When the (10-1) surface plane of Ca2MgSi2O7 (No. 14) (terminated by half a plane of O, with Ca, half a plane of O and Mg beneath) is calculated with DFT (r2SCAN), the perpendicular relaxation of the outermost oxygen atoms away from the slab's central plane is -0.14 angstrom. When InSCl (No. 14) is calculated with r²SCAN+rVV10, the ΔHf is -1.1 eV/atom. We ran DFT (r2SCAN) on the (100) surface of La2MgPd2 (P4/mbm) (ending in Mg over Pd) and found that its work function is 3.3 eV. We ran DFT (r2SCAN) on the (101) surface of RbF·H2O (Pnma) (ending in F over RbH2) and found that its E − E_VBM of occupied surface states is 0.41 eV and its tensile surface stress τ averaged over in-plane directions is 0.2 N/m.